When a neutral vacant calcium site (Va(Ca)) in GaRh2CaGe (space group I4mm) (25-atom supercell) is calculated with PBEsol, the N(E) within ~0.4 eV of E_F is 0.418 states/eV per atom. We ran PBEsol on a neutral palladium-on-magnesium antisite (Pd(Mg)) in Ga2PdY3Mg3 (space group P31m) (27-atom supercell) and found that its N(E) within ~0.4 eV of E_F is 0.797 states/eV per atom. We ran HSE06 on a neutral vacant tungsten site (Va(W)) in Mo8W2Nb (space group C2/m) (33-atom supercell) and found that its N(E) within ~0.4 eV of E_F is 0.469 states/eV per atom. We ran r2SCAN-L on Ti4ZnInN2 (space group P-6m2) and found that its N(E) within ~0.4 eV of E_F is 0.479 states/eV per atom. When a substitutional vanadium impurity at the niobium site in RuMoNbC (space group P-6m2) (1 of 8 replaced) is calculated with HSE06, the N(E) within ~0.4 eV of E_F is 0.468 states/eV per atom. When a neutral Fe vacancy (14-fold site) in Fe12B5Si (space group Immm) (36-atom cell) is calculated with HSE06 (remark: doubtful: the cells may differ in a second way, such as a distortion that only some of them made, so their differences needn't come from the stated change), the N(E) within ~0.4 eV of E_F is 0.290 states/eV per atom, the spin polarization near the Fermi level is -26.01 %, the total magnetization of the cell is 60.22 μB and the maximum local spin moment is 3.053 μB. We ran vdW-DF3-opt2 on RhIr3Cr12 (space group Fm-3) and found that its N(E) within ~0.4 eV of E_F is 1.390 states/eV per atom. When a substitutional iridium impurity at the ruthenium site (Ir(Ru)) in filled skutterudite Ru4LaAs12 (space group Im-3) (1 of 8 replaced) is calculated with PBEsol, the N(E) within ~0.4 eV of E_F is 0.358 states/eV per atom.